Simulation summary

With r2SCAN meta-GGA, we obtain for Y4AgGa3 in Imm2, No. 44 a volume of 24 Å³/atom.
Calculations on CaGaSb2 in P21/c, No. 14 with r2SCAN meta-GGA yield a volume of 28 Å³/atom.
With r2SCAN+rVV10, we obtain for Pt2ScInTe5 in P-3m1, No. 164 a volume of 26 Å³/atom.
Calculations on TiVAl4 in I41md, No. 109 with r2SCAN meta-GGA yield a volume of 15 Å³/atom.
With r2SCAN meta-GGA, we obtain for Ta4Si3 in P4/mbm, No. 127 a volume of 16 Å³/atom.
With r2SCAN+rVV10, we obtain for Fe2NbSb in P3m1, No. 156 a volume of 16 Å³/atom.
Calculations on Y2PtSe4 in P42/n with r2SCAN+rVV10 yield a volume of 25 Å³/atom.
Calculations on MnTi2Se6 in P-31m, No. 162 with r2SCAN+rVV10 yield a volume of 22 Å³/atom.
With HSE06 hybrid DFT, we obtain for MnV4O5 in C2/m, No. 12 a volume of 10 Å³/atom.
Calculations on Ag3CoF6 in R-3m, No. 166 with r2SCAN meta-GGA yield a volume of 14 Å³/atom.
Calculations on Zn3Sb2P4 in P-1, No. 2 (no spin) with r2SCAN+rVV10 yield a volume of 23 Å³/atom.
Calculations on ZnRh2SnO6 in Cm, No. 8 with r2SCAN+rVV10 yield a volume of 11 Å³/atom.